First-principles data

formula & symmetry & system & theory & remark & result \\
\hline
2H-tungsten diselenide & P6_3/mmc & Cr_i, chemical potentials referenced to the elemental phases & rev-vdW-DF2 with HSE06 band edges & a lower state may be missing; not checked against measurements & defect formation energy with E_F halfway between the VBM and CBM 2.54 eV; stable charge state q at midgap E_F 1 e \\
zinc-blende AlAs & F-43m & W on Al's site, with the pure elements as reservoirs & r²SCAN with HSE06 band edges & not checked against measurements & defect formation energy with E_F halfway between the VBM and CBM 3.82 eV; stable charge state q at midgap E_F 1 e \\
anatase titania & - & Ag_i, chemical potentials referenced to the elemental phases & r²SCAN with HSE06 band edges & a lower state may be missing; not checked against measurements & defect formation energy with E_F halfway between the VBM and CBM 1.70 eV; stable charge state q at midgap E_F 2 e \\
quartz-type germanium oxide & - & Sn_Ge, chemical potentials referenced to the elemental phases & HSE06 & not checked against measurements & defect formation energy with E_F halfway between the VBM and CBM 1.20 eV; stable charge state q at midgap E_F 0.00 e; formation energy at the VBM for charge state +1 0.90 eV; formation energy at the VBM for charge state 0 1.20 eV \\
4H-silicon carbide & - & As_Si, Wyckoff 2a site with 4 C neighbours, mean distance 1.88 Å, chemical potentials set to the elemental phases & HSE06 & not checked against measurements & defect formation energy with E_F halfway between the VBM and CBM 2.26 eV; stable charge state q at midgap E_F 1 e; formation energy at the VBM for charge state +1 0.69 eV \\
β-gallia & C2/m & Cl_i, chemical potentials referenced to the elemental phases & rev-vdW-DF2 with HSE06 band edges & a lower state may be missing; not checked against measurements & defect formation energy with E_F halfway between the VBM and CBM 3.63 eV; stable charge state q at midgap E_F 1 e \\
tetragonal zirconium oxide & - & As_Zr, chemical potentials referenced to the elemental phases & rev-vdW-DF2 with HSE06 band edges & not checked against measurements & defect formation energy with E_F halfway between the VBM and CBM 7.71 eV; stable charge state q at midgap E_F 1 e \\
C & Fd-3m & interstitial Cr, with the pure elements as reservoirs & HSE06 & a lower state may be missing; a hybrid suits this metal reservoir poorly; not checked against measurements & defect formation energy with E_F halfway between the VBM and CBM 15.71 eV; stable charge state q at midgap E_F 0.00 e; formation energy at the VBM for charge state +2 14.09 eV; formation energy at the VBM for charge state +1 14.41 eV; formation energy at the VBM for charge state 0 15.71 eV; formation energy at the VBM for charge state -1 19.47 eV \\
wurtzite gallium(III) nitride & P6_3mc & Sb_Ga, chemical potentials referenced to the elemental phases & rev-vdW-DF2 with HSE06 band edges & not checked against measurements & defect formation energy with E_F halfway between the VBM and CBM 3.11 eV; stable charge state q at midgap E_F 2 e \\
Zn4SeS3 & P-43m & Sb_Se, ordered alloy, elemental reference states for all atomic chemical potentials & HSE06 & not checked against measurements & defect formation energy with E_F halfway between the VBM and CBM 3.17 eV; stable charge state q at midgap E_F -1 e; formation energy at the VBM for charge state +1 2.68 eV; formation energy at the VBM for charge state 0 3.35 eV; formation energy at the VBM for charge state -1 4.68 eV \\
AlIn3As4 & P-43m & W_Al, ordered alloy, elemental reference states for all atomic chemical potentials & rev-vdW-DF2 with HSE06 band edges & not checked against measurements & defect formation energy with E_F halfway between the VBM and CBM 3.40 eV; stable charge state q at midgap E_F 1 e \\
rhombohedral molybdenum(IV) sulfide & - & Nb_Mo, chemical potentials referenced to the elemental phases & rev-vdW-DF2 with HSE06 band edges & not checked against measurements & defect formation energy with E_F halfway between the VBM and CBM -1.11 eV; stable charge state q at midgap E_F -1 e \\